Calculated properties

formula & space group & theory & remark & energy of mixing ΔE_mix (reference states: In₂Al₅AsSb₆ and In₂Al₅AsP₆, both in space group P1) [meV atom⁻¹] \\
\hline
In2Al5AsSbP5 & Cm & PBE+D3(BJ) & doubtful: it includes the strain energy of another functional's geometry & 20.30 \\
monoclinic In₂Al₅AsSb₄P₂ & Cm, No. 8 & PBE+D3(BJ) & doubtful: it includes the strain energy of another functional's geometry & 36.74 \\